crystal  space group  system  theory  remark  result
the gas-phase dissociative electron attachment e⁻ + EtCOOH → CH3CH2CO⁻ + OH  -  parent molecule: propionic acid  r2SCAN-D4//ωB97X-D3(BJ)  not checked against measurements  thermochemical threshold energy at 0 K 4.28 eV
unpassivated, adsorbate-free Si(001) surface, 2×1  -  reaction P(SiH3)3(g) → P(SiH3)2* + SiH3* (dissociative adsorption; the two halves go to the two atoms of one dimer) at whichever two nearby dimer atoms give the lowest path (bare Si and bare Si), slab model with a 2.36 nm² lateral cell  r2SCAN+rVV10  not checked against measurements  adsorption energy before reaction (negative if bound) -1.72 eV; reaction energy (from the separated reactants to the product) -2.64 eV; reaction energy (from the separated reactants to the product, at the best site found) -2.82 eV
a-InZnO (In:Zn = 5:1)  -  O atom (bonded to 4 In; 3.46 Å from the defect) at interstitial H (charge -1; as H on metal; nearest metals In at 1.9 Å, In at 1.9 Å, In at 2.1 Å, In at 3.0 Å and In at 3.2 Å)  LAK on r2SCAN geometries  such values missed their lab check; a learned potential made the glass; usually not the lowest form at this charge  quadrupole coupling C_Q of ¹⁷O -2.96 MHz
an adlayer of atomic F on Mo(321)  -  1.11 nm² cell  rev-vdW-DF2  -  work function (0.9 per nm²) 4.62 eV; mean Bader charge per adsorbate (0.9 per nm²) -0.71 e; work function (3.6 per nm²) 5.17 eV; mean Bader charge per adsorbate (3.6 per nm²) -0.69 e; work function (5.4 per nm²) 5.57 eV; mean Bader charge per adsorbate (5.4 per nm²) -0.66 e
single N-for-O substitution in an amorphous oxide with cation composition In:Ga:Zn = 2:1:3  -  O site originally coordinated by two Zn at 1.88 and 1.92 Å and one In at 2.04 Å  r2SCAN  a learned potential made the glass; not checked against measurements, and a related check on crystals missed; one site in one model; includes a lasting rearrangement of the glass  transition level above valence band (+1/-1) 1.39 eV
rutile-phase TiO2 containing 2 Al in place of Ti and 1 vacant O site per 8 formula units  -  most energetically favorable configuration examined, (001) film with +1% biaxial misfit strain, symmetry Cm, ideal rutile parent-cell axes a ≤ b  PBEsol  not checked against measurements  lattice constant a 4.594 Å; lattice constant b 4.594 Å; lattice constant c 2.930 Å; volume per formula unit 30.90 Å³; largest deviation of a cell angle from 90° 1.9 degrees
gaseous pyrrolidine  -  C atom (bonded to 2 H, N and C; one of 2 alike), isolated molecule  r2SCAN ΔSCF on r2SCAN+rVV10 geometries  -  core-level C 1s binding energy (from the vacuum level, calibrated to one measured line) 291.16 eV; core-level C 1s binding-energy shift (relative to C bonded to 4 H in gaseous CH4) 0.32 eV; initial-state part of the C 1s shift (relative to C bonded to 4 H in gaseous CH4) 1.03 eV; final-state (screening) part of the C 1s shift (relative to C bonded to 4 H in gaseous CH4) -0.71 eV
β-Si3N4  P6_3/m  Ge atom occupying a Si lattice site paired with an O interstitial, charge -1, spin 1/2, about C1 symmetry, nucleus: Si with 4 N at 1.72 to 1.75 Å, 2.98 Å from the atom with the most spin  PBEsol on HSE06 geometries  this charge is never the stable one  net spin on the atom (in its Voronoi cell) 0.001 electrons
AlN  -  Si atom occupying a N lattice site, spin magnetic moments of 3 and 2 μB in charge states +2 and +1, respectively  HISS  the spin is unsure; such values missed their lab check  relaxation energy (charge +2, from the geometry of charge +1) 0.78 eV; Huang Rhys factor (charge +2, from the geometry of charge +1) 14; effective phonon energy (charge +2, along the +2/+1 configuration coordinate) 47 meV; relaxation energy (charge +1, from the geometry of charge +2) 0.82 eV; Huang Rhys factor (charge +1, from the geometry of charge +2) 15; effective phonon energy (charge +1, along the +2/+1 configuration coordinate) 48 meV
cyclo[CH2CH2CHCHCH] adsorbed on Hf/N-terminated HfN(100)  -  -  optB88-vdW//rev-vdW-DF2  the same calculation in rev-vdW-DF2 missed its lab check; the program warned about an electronic state  formation energy (against CH4(g) and H2(g)) 3.72 eV
hydroxylated (001) face of monoclinic-phase HfO2 bearing 7.6 bridging OH groups per square nanometer  -  Hf atom (in C6H18HfN3; bonded to 3 N, and to 3 O of the surface) of the adsorbed product of the step O-H* + Hf(NMe2)4 → O-Hf(NMe2)3* + HNMe2, θ = 0.95 nm⁻²  PBEsol ΔSCF on r2SCAN+rVV10 geometries  its lab check passed, but had no case like this; its calibration, in a metal, may not carry over; the product may have lower forms; less sure for a transition metal in a compound  core-level Hf 4f7/2 binding energy (from the vacuum level of the adsorbate-free surface, calibrated to one measured line) 20.23 eV
I + Ta system (two neutral atoms in free space)  -  energies in the center-of-mass system, classical scattering by the repulsive branch of the lowest state identified  scalar-relativistic LDA  not checked against measurements  momentum-transfer cross section (at 100 eV) 5.76 Å²; momentum-transfer cross section (at 300 eV) 3.70 Å²; momentum-transfer cross section (at 1000 eV) 2.10 Å²; momentum-transfer cross section (at 3000 eV) 1.18 Å²